First-principles data

| Formula | Space group | Theory | Result | expt. |
|---|---|---|---|---|
| MoV<sub>2</sub>TaSe<sub>6</sub> | R3 | PBE | crystal density 7.094 g/cc; mean nearest-neighbor separation 2.534 Å; unit cell dimension a 6.242 Å; c 17.74 Å; average of the 4 shortest interatomic distances from the Se site 2.562 Å | - |
| silicon | Pm-3m | PBEsol | crystal density 2.932 g/cc; mean nearest-neighbor separation 2.515 Å; unit cell dimension a 2.515 Å; average of the 6 shortest interatomic distances from the Si site 2.515 Å | Si (cubic, Fd-3m): density 2.33 g/cm³ (298 K) |